Computed values

compound & space group & method & result \\
\hline
YAlGe2 & I4/mmm & r²SCAN & resistivity times mean free path along worst axis 47.8 ×10⁻¹⁶ Ω m² \\
Nb10Sn7 & P-31m & r²SCAN & resistivity times mean free path along worst axis 21.6 ×10⁻¹⁶ Ω m² \\
Tl2Mn2TiS6 & C2/m & r²SCAN & resistivity times mean free path along worst axis 69.3 ×10⁻¹⁶ Ω m²; spin polarisation of current 100 % \\
La2ZnAl & Pmm2 & r²SCAN & resistivity times mean free path along worst axis 33.1 ×10⁻¹⁶ Ω m² \\
Cr2FeRh9 & P4/mmm & r²SCAN & resistivity times mean free path along worst axis 10.4 ×10⁻¹⁶ Ω m²; spin polarisation of current 1 % \\
LaNiPdAl & P6_3mc & r²SCAN & resistivity times mean free path along worst axis 17.7 ×10⁻¹⁶ Ω m² \\
calcium ferrate(IV) & P2_1/c & r²SCAN+U & resistivity times mean free path along worst axis 157 ×10⁻¹⁶ Ω m²; spin polarisation of current 100 % \\
TaNb & P21/m & r²SCAN & resistivity times mean free path along worst axis 6.08 ×10⁻¹⁶ Ω m² \\
CrB-type niobium monoboride & Cmcm & r²SCAN & resistivity times mean free path along worst axis 19.0 ×10⁻¹⁶ Ω m² \\
YAgAl4Ge2 & R-3m & r²SCAN & resistivity times mean free path along worst axis 111 ×10⁻¹⁶ Ω m² \\
VCoNiIr & Pmmm & r²SCAN & resistivity times mean free path along worst axis 13.4 ×10⁻¹⁶ Ω m²; spin polarisation of current -53 % \\
SrZn3Ge2 & C2/m & r²SCAN & resistivity times mean free path along worst axis 76.0 ×10⁻¹⁶ Ω m² \\